Computed values

Calculations on orthorhombic Ca2Ir2Ga (space group #71) with DFT-PBEsol yield a lowest zone-centre optic mode frequency (negative when imaginary) of 86.63 cm^-1. With DFT-r2SCAN, we obtain for neutral La on the Pd site (La_Pd) (site 1 of 3) in tetragonal La2Pd4Zn3In (space group #115) (relative to the pure elements, supercell of 30 atoms) a ΔE_f of 2.10 eV.